Simulation summary

Compound & Symmetry & Method & Remark & Result & experiment \\
\hline
Sb₂S₃ & C2/m & revPBE+D3(BJ) & - & calculated largest Eg near the Fermi energy 1.205 eV; calculated highest occupied to lowest unoccupied eigenvalue gap 1.205 eV & Sb2S3 (orthorhombic, Pnma): band gap 1.72 eV (298 K, direct) \\
rock-salt HfN & Fm-3m & PW91 & doubtful: it includes the strain energy of another functional's geometry & E_form -1.77 eV per atom & formation enthalpy -369.4 kJ/mol (NaCl type) \\